Within RPBE, Al diffusion along the Σ13 symmetric tilt grain boundary of bcc Mo with boundary plane (431) and tilt axis [1̄11] (remark: the same calculation in r2SCAN missed its lab check) is found to have an energy of substitutional Al relative to the lowest-energy Al configuration there of 0.00 eV, an energy of the Al–vacancy complex on Mo sites above the most stable Al configuration there of 1.53 eV and an energy difference between the Al interstitial or interstitialcy and the most stable state of Al there of 1.55 eV.

Within RPBE, aluminum diffusion along the Σ11 (113)[11̄0] symmetric tilt grain boundary in face-centered cubic iridium (remark: the same calculation in r2SCAN missed its lab check) is found to have an energy of substitutional Al relative to the lowest-energy Al configuration there of 0.00 eV and an energy of the Al–vacancy complex on Ir sites above the most stable Al configuration there of 1.26 eV.